Computed values

crystal & space group & system & functional & result \\
\hline
(110) CuAgHf$_2$ surface & P4mm, no. 99 & 11.7 Å film & r2SCAN+SOC & density of states within about 0.2 eV of the Fermi level 0.587 states/eV per atom \\
Al$_4$PtRu & R-3m, no. 166 & Hg substituting for Al (4-fold site), 1 in 16 & DFT-PBEsol & substitution energy 1.5 eV \\